Within DFT-r2SCAN, triclinic Mn₄FeCo₇Zn₈ (P1, no. 1) is found to have a formation energy per atom of -0.1 eV atom⁻¹.